{"formula": "MgCoGe", "sg": "P4/nmm", "case": "(100) surface, 17.3 Å film", "xc": "r²SCAN", "surface energy [J/m²]": 1.5}
{"formula": "triclinic AuCuSn3 (110)", "sg": "P-1", "case": "thickness t = 7.6 Å", "xc": "HSE06", "remark": "doubtful: it includes the strain energy of another functional's geometry", "surface energy [J/m²]": 0.5}
{"formula": "Ni6Ge2Si", "sg": "P-62m", "case": "(10-10) surface, 11.1 Å film", "xc": "optPBE-vdW", "remark": "doubtful: it includes the strain energy of another functional's geometry", "surface energy [J/m²]": 1.7}
{"formula": "orthorhombic Ti5Te (100)", "sg": "Cmmm", "case": "thickness t = 8.1 Å", "xc": "WC", "remark": "doubtful: it includes the strain energy of another functional's geometry", "surface energy [J/m²]": 1.6}
{"formula": "trigonal BeCdSSe (11-20)", "sg": "P3m1", "case": "thickness t = 9.5 Å", "xc": "HISS", "remark": "doubtful: it includes the strain energy of another functional's geometry", "surface energy [J/m²]": 0.0}
{"formula": "Fe2Ir3Zn", "sg": "P4/mmm", "case": "(101) surface, 7.8 Å film", "xc": "HSE06", "remark": "doubtful: it includes the strain energy of another functional's geometry", "surface energy [J/m²]": 2.2}
{"formula": "tetragonal TiTa2 (110)", "sg": "I4/mmm", "case": "thickness t = 7.0 Å", "xc": "r²SCAN", "surface energy [J/m²]": 2.3}
{"formula": "hexagonal Nb2PtAl3 (10-10)", "sg": "P63/mmc", "case": "thickness t = 13.5 Å", "xc": "r²SCAN", "surface energy [J/m²]": 2.1}